Simulation summary

Sc2NCl2 [R-3m]
functional: rev-vdW-DF2
density: 3.41 g/cm³
energy above competing phases: -48 meV/atom
states at Fermi level: 0.29 per eV per atom

LiScO2 [I4_1/amd]
functional: r2SCAN
density: 3.44 g/cm³
energy above competing phases: -67 meV/atom
cohesive energy: 6.07 eV/atom

Ba2Cu7Se6 [Amm2]
functional: r2SCAN
density: 6.35 g/cm³
energy above competing phases: 16 meV/atom
cohesive energy: 3.85 eV/atom
states at Fermi level: 0.32 per eV per atom

LaN [I4mm]
functional: r2SCAN
density: 6.75 g/cm³
energy above competing phases: -201 meV/atom
cohesive energy: 5.89 eV/atom
experiment: LaN (Fm-3m): cohesive energy 289 kcal/mol (six-coordinate structure); LaN (cubic, Fm-3m): density 6.85 g/cm³ (theoretical density)

NpIr2Si2 [I4/mmm]
functional: r2SCAN
density: 13.43 g/cm³
energy above competing phases: -120 meV/atom
cohesive energy: 6.62 eV/atom
states at Fermi level: 0.52 per eV per atom

Li2W2O7 [I4/mmm]
functional: r2SCAN+D4
density: 6.51 g/cm³
energy above competing phases: 178 meV/atom

YUAsTe2 [Cmcm]
functional: r2SCAN
density: 7.32 g/cm³
energy above competing phases: 128 meV/atom
cohesive energy: 4.66 eV/atom
states at Fermi level: 0.09 per eV per atom

AlSBr [I212121]
functional: r2SCAN+rVV10
density: 2.95 g/cm³
energy above competing phases: 119 meV/atom
cohesive energy: 3.91 eV/atom

Hf2As2S7 [Pm]
functional: r2SCAN+rVV10
density: 4.38 g/cm³
cohesive energy: 4.72 eV/atom

ZnCrO4 [Cmcm]
functional: r2SCAN+rVV10
density: 4.29 g/cm³
energy above competing phases: -58 meV/atom
cohesive energy: 4.61 eV/atom

eta2-CuAl
functional: r2SCAN
density: 5.51 g/cm³
energy above competing phases: -10 meV/atom
cohesive energy: 3.98 eV/atom
states at Fermi level: 0.19 per eV per atom
experiment: density 5.31 g/cm³ (η)

Li2GeTeO6 [R3]
functional: r2SCAN
density: 4.96 g/cm³
energy above competing phases: -19 meV/atom
cohesive energy: 4.38 eV/atom

PdGe2Te2Se2 [R-3m]
functional: r2SCAN
density: 6.24 g/cm³
energy above competing phases: 50 meV/atom
cohesive energy: 3.30 eV/atom
states at Fermi level: 0.16 per eV per atom

AlWReO8 [P21/m]
functional: r2SCAN
density: 5.47 g/cm³
cohesive energy: 6.08 eV/atom

Sc2O2S [P6_3/mmc]
functional: r2SCAN
density: 3.78 g/cm³
energy above competing phases: -34 meV/atom
cohesive energy: 6.68 eV/atom

K4OBr2 [I4/mmm]
functional: r2SCAN
density: 2.51 g/cm³
energy above competing phases: -2 meV/atom

CeSi [Cmcm]
functional: PBE
density: 5.95 g/cm³
energy above competing phases: 30 meV/atom
cohesive energy: 5.12 eV/atom
states at Fermi level: 2.73 per eV per atom
experiment: CeSi (Pnma): density 5.67 g/cm³ (X-ray density)

LaBi2SbO6 [P2_1]
functional: r2SCAN
density: 7.08 g/cm³
energy above competing phases: 57 meV/atom
cohesive energy: 4.74 eV/atom

Ba2NdCu3O6 [P4/mmm]
functional: r2SCAN
density: 6.49 g/cm³
energy above competing phases: -19 meV/atom
states at Fermi level: 0.12 per eV per atom

Ba2NiP [Cmcm]
functional: r2SCAN
density: 5.81 g/cm³
cohesive energy: 3.62 eV/atom
states at Fermi level: 0.44 per eV per atom

α-AuSe
functional: r2SCAN+D4
density: 9.60 g/cm³
energy above competing phases: -68 meV/atom
states at Fermi level: 0.10 per eV per atom

calcium ferrite-type NaScHfO4
functional: r2SCAN
density: 6.09 g/cm³
energy above competing phases: 19 meV/atom
cohesive energy: 6.66 eV/atom

LaThN2 [R-3m]
functional: r2SCAN
density: 9.24 g/cm³
energy above competing phases: -12 meV/atom
cohesive energy: 6.56 eV/atom
states at Fermi level: 0.33 per eV per atom

La3Cu4Ge4 [Immm]
functional: PBEsol
density: 7.41 g/cm³
states at Fermi level: 0.43 per eV per atom

Ce2BiN2 [I4/mmm]
functional: r2SCAN
density: 7.93 g/cm³
energy above competing phases: -121 meV/atom
cohesive energy: 5.44 eV/atom
states at Fermi level: 0.23 per eV per atom

La2AsO2 [P-1]
functional: r2SCAN
density: 5.68 g/cm³
energy above competing phases: 15 meV/atom
cohesive energy: 6.25 eV/atom

La2AlGe [Amm2]
functional: PBE
density: 5.59 g/cm³
energy above competing phases: 22 meV/atom
cohesive energy: 4.56 eV/atom
states at Fermi level: 0.94 per eV per atom

CaBeO2 [P3_121]
functional: r2SCAN+rVV10
density: 3.24 g/cm³
energy above competing phases: 36 meV/atom
cohesive energy: 6.07 eV/atom

Si(SeO3)2 [Pa-3]
functional: r2SCAN
density: 4.28 g/cm³
cohesive energy: 4.43 eV/atom

PdPtCu [P-3m1]
functional: r2SCAN
density: 14.40 g/cm³
energy above competing phases: 31 meV/atom
cohesive energy: 4.66 eV/atom
states at Fermi level: 0.86 per eV per atom

Be3Sb2O6 [I-43m]
functional: r2SCAN
density: 4.70 g/cm³
energy above competing phases: 90 meV/atom
cohesive energy: 5.22 eV/atom

CsPd2PbSn [I4mm]
functional: PBE
density: 7.21 g/cm³
cohesive energy: 3.14 eV/atom
states at Fermi level: 0.43 per eV per atom